Simulation summary

Task: estimate the PBE+D3 result for Al$_6$Te$_2$Se$_3$S [No. 8] (remark: doubtful).
Answer: electron band mass 0.47 mₑ

Q: What does RPBE give for In$_3$GaAl$_2$N$_6$ [No. 156]?
A: The electron band mass is 0.11 mₑ.

Q: What does DFT-LDA give for Al3InN4 [Pm-3m]?
A: The electron band mass is 0.35 mₑ.

Q: What does PBE+D3(BJ) give for HfPtS$_4$ [No. 10] (+1.5% uniaxial strain along [100])?
A: The electron band mass is 0.43 mₑ.

Q: What does rev-vdW-DF2 give for SnGe$_3$Se$_4$ [No. 6] (+1% uniaxial strain along [100]) (remark: doubtful)?
A: The electron band mass is 0.32 mₑ.

Task: estimate the GFN1-xTB (tight binding) result for GeSi$_5$N$_8$ [No. 6] (+1% uniaxial strain along [010]).
Answer: electron band mass 0.88 mₑ

Q: What does DFT (PBEsol) give for rutile GeO$_2$?
A: The electron band mass is 0.21 mₑ.

Q: What does GFN1-xTB (tight binding) give for Mo2S3Se [P3m1] (+3% biaxial strain in the (0001) plane, other dimensions held) (remark: doubtful: it relaxed to a cell whose proportions differ from the given one's by over 8%)?
A: The electron band mass is 0.80 mₑ.

Q: What does LDA (VWN) give for CsPbI$_3$ [No. 221]?
A: The electron band mass is 0.15 mₑ.

Q: What does DFT (PBE) give for HfZr2TiO8 [C222] (-2% biaxial strain in the (001) plane)?
A: The electron band mass is 0.81 mₑ.

Q: What does DFT-LDA give for ordered In0.25Ga0.25Al0.5N [P-42m] (-0.8% strain applied along the [001] axis)?
A: The electron band mass is 0.22 mₑ.

Q: What does DFT (PBEsol) give for PbSi2N4 [I-42d]?
A: The electron band mass is 0.27 mₑ.

Q: What does DFT (PBE) give for TiSi$_2$O$_6$ [No. 21] (remark: doubtful)?
A: The electron band mass is 3.41 mₑ.

Task: estimate the PBE+D3(BJ) result for SiAsCl [No. 46] (at 1 GPa).
Answer: electron band mass 0.51 mₑ

Task: estimate the mBJ result for boehmite (HAlO$_2$) [No. 36] (+1.6% biaxial strain in the (010) plane, other dimensions held).
Answer: electron band mass 0.46 mₑ

Q: What does DFT-LDA give for K2AgAlCl6 [Fm-3m] (+1.6% biaxial strain in the (001) plane)?
A: The electron band mass is 0.30 mₑ.

Q: What does mBJ give for Sr$_3$HfSn$_2$O$_9$ [No. 123]?
A: The electron band mass is 0.35 mₑ.

Task: estimate the LAK result for Cs2AgSbBr6 [Fm-3m] (on the lattice of Cs2AgSbI6).
Answer: electron band mass 0.30 mₑ

Q: What does rev-vdW-DF2 give for GeF$_2$ [No. 19]?
A: The electron band mass is 1.22 mₑ.

Task: estimate the GFN1-xTB (tight binding) result for W$_4$S$_7$Se [No. 6] (+1% uniaxial strain along [010], other dimensions held).
Answer: electron band mass 0.61 mₑ

Q: What does r²SCAN+rVV10 give for PbSrHfSnO$_6$ [No. 47]?
A: The electron band mass is 0.52 mₑ.

Task: estimate the r2SCAN meta-GGA result for CaMg$_2$PBi [No. 156].
Answer: electron band mass 0.38 mₑ

Task: estimate the vdW-DF result for MgZn$_5$O$_6$ [No. 156] (+1.6% biaxial strain in the (10-10) plane) (remark: doubtful: the differences between the cells may be largely numerical noise or rounding).
Answer: electron band mass 0.22 mₑ

Q: What does BLYP give for Pb$_2$ZrTiO$_6$ [No. 25] (remark: doubtful: it relaxed to a cell whose proportions differ from the given one's by over 8%)?
A: The electron band mass is 1.33 mₑ.

Q: What does DFT (PBEsol) give for BaPbZr$_2$O$_6$ [No. 123] (remark: doubtful)?
A: The electron band mass is 0.91 mₑ.

Q: What does DFT-LDA give for Al$_6$WO$_{12}$ [No. 148] (remark: doubtful)?
A: The electron band mass is 6.02 mₑ.

Q: What does rSCAN give for YCl3 [P63/m] (at 2 GPa)?
A: The electron band mass is 1.07 mₑ.

Q: What does WC give for HfGeO$_4$ [No. 113] (+2.4% biaxial strain in the (001) plane)?
A: The electron band mass is 0.39 mₑ.

Task: estimate the optB88-vdW result for HfSnTe4 [I-4] (biaxially strained by +2.4% in the (001) plane, cell otherwise fixed).
Answer: electron band mass 0.62 mₑ

Task: estimate the PW91 result for Pb$_4$GeSe$_3$Te$_2$ [No. 8] (on the lattice of Pb4SnSe3Te2).
Answer: electron band mass 0.18 mₑ

Q: What does DFT (PBE) give for SrCaTi2O6 [Cmmm] (on the lattice of SrCaZr2O6)?
A: The electron band mass is 0.68 mₑ.

Task: estimate the DFT (PBEsol) result for cubic ZrO$_2$ [No. 225] (at 10 GPa).
Answer: electron band mass 0.72 mₑ